Within r2SCAN+D3(BJ), TiSn4S9Se (Cm) is found to have a calculated Eg^dir of 0.882 eV.
Within WC, a (11-20)-oriented surface of LiBaP (P6_3/mmc) (4.5 Å slab) is found to have a calculated Eg^dir of 0.377 eV.